Simulation summary

Formula & Symmetry & Method & Result \\
\hline
TaSbO5 & Cc, #9 & r2SCAN meta-GGA & density 7.72 g/cm³; energy above competing phases -18 meV/atom; cohesive energy 5.80 eV/atom \\
CsAlSb4 & Pnma, #62 & HSE06 hybrid DFT & computed least direct gap 0.89 eV; density 4.91 g/cm³ \\